{"formula": "In1 Se1 Te1 Tl1", "sg": "Ima2", "case": "-2% equibiaxial strain in (010)", "xc": "PBEsol", "remark": "doubtful: the gap is so narrow that the bands may be inverted", "electron band mass [m_e]": 0.39}
{"formula": "PdCo3GeSi3", "sg": "R3", "case": "+2% biaxial strain in the (0001) plane, other dimensions held", "xc": "vdW-DF-C09", "D(E) averaged from about 0.2 eV below to about 0.2 eV above E_F [states/eV per atom]": 0.446}
{"formula": "FeCl2", "sg": "C2/m", "case": "+1.5% uniaxial strain along [010], other dimensions held", "experiment": "unstrained FeCl2 (hexagonal, R-3m): ordered moment 4.4 μB (for Fe, neutron diffraction)", "xc": "PBEsol", "remark": "not the ground state", "largest atomic spin magnetic moment [μ_B]": 3.369}
{"formula": "wurtzite aluminum nitride", "case": "+1% equibiaxial strain in (0001)", "xc": "r²SCAN+D4", "ΔE vs. the undeformed cell [meV per atom]": 3.105, "⟨σ_∥⟩ (tension positive) [GPa]": 4.741}
{"formula": "ordered MoS1.5Se0.5", "case": "two-dimensional crystal, uniaxially strained by +0.75% along a shortest lattice vector", "xc": "PBE", "ΔE vs. the undeformed cell [meV per atom]": 0.566, "uniaxial membrane stress (negative in compression) [N/m]": 0.863}
{"formula": "Al2 Bi1 Ga5 O12", "sg": "R3", "xc": "vdW-DF", "electron band mass [m_e]": 0.47}
{"formula": "Be5Zn", "sg": "P6/mmm", "case": "on the lattice of Be5Sc", "xc": "r2SCAN", "D(E) averaged from about 0.2 eV below to about 0.2 eV above E_F [states/eV per atom]": 0.201}
{"formula": "AlB7N8", "sg": "Cmm2", "xc": "HSE06@PBE", "calculated direct band gap [eV]": 5.301}
{"formula": "In2 N5 Sc2 Y1", "sg": "R3m", "xc": "PBEsol", "hole conductivity effective mass (directional harmonic mean) [m_e]": 0.407}
{"formula": "zinc-blende GaP", "sg": "F-43m", "experiment": "smallest direct gap 2.9 eV", "xc": "GW (G₀W₀@PBE)", "calculated direct band gap [eV]": 2.673}
{"formula": "O5 Ti4", "sg": "I4/m", "case": "under an applied pressure of 6 GPa", "xc": "PW91", "D(E) averaged from about 0.2 eV below to about 0.2 eV above E_F [states/eV per atom]": 0.427}
{"formula": "L12 MgAg3", "xc": "EAM (force field)", "polycrystalline longitudinal sound velocity [km/s]": 3.763, "transverse acoustic velocity v_T in polycrystalline form [km/s]": 1.629, "θ_D from the mean sound velocity [K]": 208.4}